| compound | symmetry | system | theory | remark | result |
|---|---|---|---|---|---|
| Na2PbGeSe4 | Cm, #8 | +2.25% biaxial strain parallel to (010), zero out-of-plane strain | HSE06 | - | average nearest-neighbor distance 2.591 Å; shortest center-to-vertex distance in the Ge coordination polyhedron 2.353 Å; largest Ge–ligand distance in the first coordination shell 2.412 Å |
| NaCuInGaTe4 | I-4, #82 | same cell size and shape as AgCuInGaTe4 | r2SCAN | - | average nearest-neighbor distance 2.636 Å; ⟨d⟩ from the Na site to its 4 NNs 2.883 Å |
| hexagonal Pd2Ge | P-62m, #189 | +3% biaxial strain parallel to (0001), zero out-of-plane strain | r2SCAN | - | average nearest-neighbor distance 2.586 Å; shortest center-to-vertex distance in the Ge coordination polyhedron 2.536 Å; largest Ge–ligand distance in the first coordination shell 2.756 Å |
| AlB2-type ZrB2 | P6/mmm | +6.75% shear strain between [11-20] and [1-100] | r2SCAN | - | average nearest-neighbor distance 2.015 Å; shortest center-to-vertex distance in the B coordination polyhedron 1.765 Å; largest B–ligand distance in the first coordination shell 1.900 Å |
| Ca2HfZrSbP3 | Pm | +1% biaxial strain in the (001) plane, other dimensions held | r2SCAN | - | average nearest-neighbor distance 2.750 Å; shortest center-to-vertex distance in the Hf coordination polyhedron 2.632 Å; largest Hf–ligand distance in the first coordination shell 2.897 Å |
| ZnMg3S3Se | R3m | +1.5% biaxial strain in the (11-20) plane, other dimensions held | r2SCAN | - | average nearest-neighbor distance 2.445 Å; shortest center-to-vertex distance in the Se coordination polyhedron 2.536 Å; largest Se–ligand distance in the first coordination shell 2.602 Å |
| LaYO4 | P1 | +4.5% biaxial strain in the (010) plane, other dimensions held | r2SCAN | - | average nearest-neighbor distance 2.023 Å; shortest center-to-vertex distance in the Y coordination polyhedron 2.210 Å; largest Y–ligand distance in the first coordination shell 2.534 Å |
| Co2Al2PbSi | Imma, #74 | same cell size and shape as Co2Al2SiGe | r2SCAN | - | average nearest-neighbor distance 2.376 Å; ⟨d⟩ from the Pb site to its 9 NNs 2.654 Å |
| In3GaP2As2 | Amm2 | +1.12% shear strain between [100] and [010] | HSE06 | - | average nearest-neighbor distance 2.502 Å; shortest center-to-vertex distance in the P coordination polyhedron 2.466 Å; largest P–ligand distance in the first coordination shell 2.588 Å |
| PbS2 | R-3m | on the lattice of SnS2 | rVV10 | - | average nearest-neighbor distance 2.706 Å; ⟨d⟩ from the Pb site to its 6 NNs 2.706 Å |
| ordered V3Mo0.5W1.5 | Amm2, #38 | same cell size and shape as Nb6MoW3 | r2SCAN | - | average nearest-neighbor distance 2.766 Å; average distance from the V site to its first coordination shell 2.959 Å |
| TaHfSi2P2 | P4mm, #99 | same cell size and shape as TaNbSi2P2 | PBEsol | - | average nearest-neighbor distance 2.523 Å; ⟨d⟩ from the Hf site to its 9 NNs 2.653 Å |
| MgTiZn | P4/nmm, #129 | same cell size and shape as MgHfZn | r2SCAN | - | average nearest-neighbor distance 2.814 Å; ⟨d⟩ from the Ti site to its 13 NNs 2.971 Å |
| ordered Ge0.5Si0.5HfSb | P-4m2, #115 | same cell size and shape as GeNb2SiSb2 | r2SCAN | - | average nearest-neighbor distance 2.738 Å; ⟨d⟩ from the Hf site to its 9 NNs 2.824 Å |
| Cs2SrGe2Se2S2 | C2/m, #12 | same cell size and shape as Cs2SrSn2Se2S2 | r2SCAN | - | average nearest-neighbor distance 2.798 Å; ⟨d⟩ from the Ge site to its 3 NNs 2.549 Å |
| AuGeTe4 | C2/m, #12 | +2.4% biaxial strain parallel to (010), zero out-of-plane strain | PBEsol | - | average nearest-neighbor distance 2.836 Å |
| Cu2CdPbSTe3 | Cm, #8 | same cell size and shape as Cu2CdGeSTe3 | r2SCAN | - | average nearest-neighbor distance 2.413 Å; ⟨d⟩ from the Pb site to its 4 NNs 2.766 Å |
| YZrSnC | P-3m1, #164 | same cell size and shape as ScZrSnC | r2SCAN | - | average nearest-neighbor distance 2.502 Å; ⟨d⟩ from the Y site to its 3 NNs 2.369 Å |
| SrZrO3 | R3c | on the lattice of CaZrO3 | PBEsol | - | average nearest-neighbor distance 2.107 Å; ⟨d⟩ from the Sr site to its 6 NNs 2.563 Å |
| MgHfZrIn | P2/m, #10 | - | r2SCAN | doubtful: the k-mesh, or the interpolation on it, may be too coarse | average nearest-neighbor distance 3.097 Å |
| SrPdO3 | C2/m, #12 | +2% biaxial strain parallel to (010), zero out-of-plane strain | r2SCAN | - | average nearest-neighbor distance 2.128 Å; shortest center-to-vertex distance in the Pd coordination polyhedron 2.003 Å; largest Pd–ligand distance in the first coordination shell 2.039 Å |
| B4P3Sb | Amm2 | +1.5% uniaxial strain along [100], other dimensions held | r2SCAN | - | average nearest-neighbor distance 1.997 Å; shortest center-to-vertex distance in the B coordination polyhedron 1.930 Å; largest B–ligand distance in the first coordination shell 2.193 Å |
| Sb2GaP3 | R3 | on the lattice of In2GaP3 | r2SCAN | - | average nearest-neighbor distance 2.441 Å; ⟨d⟩ from the Sb site to its 4 NNs 2.667 Å |
| TiZr2Si2 | P4/mbm, #127 | same cell size and shape as TiTa2Si2 | r2SCAN | - | average nearest-neighbor distance 2.483 Å; ⟨d⟩ from the Zr site to its 6 NNs 2.633 Å |
| LiThNSe | R-3m, #166 | [11-20]–[1-100] shear strain: +4.5% | HSE06 | - | average nearest-neighbor distance 2.410 Å; shortest center-to-vertex distance in the Se coordination polyhedron 2.480 Å; largest Se–ligand distance in the first coordination shell 2.611 Å |
| LiZrCu4 | F-43m | +3% shear strain between [110] and [001] | r2SCAN | - | average nearest-neighbor distance 2.550 Å; shortest center-to-vertex distance in the Cu coordination polyhedron 2.404 Å; largest Cu–ligand distance in the first coordination shell 2.493 Å |
| macedonite (PbTiO3) | - | +3% biaxial strain parallel to (100), zero out-of-plane strain | r2SCAN | - | average nearest-neighbor distance 1.986 Å; shortest center-to-vertex distance in the O coordination polyhedron 1.723 Å; largest O–ligand distance in the first coordination shell 2.034 Å |
| HfPbGe2O8 | Cmmm | on the lattice of HfSnGe2O8 | r2SCAN | - | average nearest-neighbor distance 1.908 Å; ⟨d⟩ from the Pb site to its 6 NNs 2.121 Å |
| Fe2CoNiPd4P4 | I-42m, #121 | [100]–[001] shear strain: +2.25% | r2SCAN | - | average nearest-neighbor distance 2.224 Å; shortest center-to-vertex distance in the Co coordination polyhedron 2.164 Å; largest Co–ligand distance in the first coordination shell 2.169 Å |
| AgCuGa2O4 | P-6m2, #187 | -3.6% biaxial strain parallel to (0001), zero out-of-plane strain | HSE06 | - | average nearest-neighbor distance 1.923 Å; shortest center-to-vertex distance in the Ga coordination polyhedron 1.952 Å; largest Ga–ligand distance in the first coordination shell 1.953 Å |
| Ca2Rh3Pt2B4 | Fmmm, #69 | same cell size and shape as Ca2Rh3Co2B4 | r2SCAN | - | average nearest-neighbor distance 2.217 Å; ⟨d⟩ from the Pt site to its 4 NNs 2.086 Å |
| thortveitite-type In2Si2O7 | - | -2.4% uniaxial deformation along [010], cell otherwise fixed | r2SCAN | - | average nearest-neighbor distance 1.706 Å; shortest center-to-vertex distance in the In coordination polyhedron 2.098 Å; largest In–ligand distance in the first coordination shell 2.247 Å |